Simulation summary

Y3Sc3Zn2N2 (space group R-3m, #166), 1 + 1 superlattice by PET-MAD-S 1.6 (machine-learned potential) => bulk modulus B0 86 GPa
BaSrMg6Ag4 (space group Pmmm, #47), 1 + 1 superlattice by PET-OMat-S (machine-learned potential) => shear modulus (VRH average) 16.60 GPa, E_VRH 43.20 GPa, νH 0.301, longitudinal sound speed in the polycrystalline material 3.655 km s⁻¹, polycrystalline shear wave velocity 1.950 km s⁻¹, θD from the mean sound velocity 220.5 K